Computed values

Crystal	System	Functional	Remark	Result
Rh in place of one Ru atom 1.3 Å below the Al-terminated RuAl(100) surface	-	rev-vdW-DF2	this method missed its lab check on pure metals	substitutional energy of Rh at the Ru site (μ_Rh and μ_Ru from the pure solids) -0.89 eV; impurity segregation energy, E(this site) − E(same site type 4.3 Å deep) 0.15 eV
substitutional N at the O site in a-InGaZnO with In:Ga:Zn = 2:1:1	O site whose first coordination shell was Ga, Ga, Zn and In at 1.86, 1.88, 2.10 and 2.14 Å, respectively	HSE06 (relaxed in HSE06)	a learned potential made the glass; not checked against measurements, and a related check on crystals missed; the RPA puts such levels lower in energy; one site in one model	E$_{c}$ − ε(1+/1-) 0.96 eV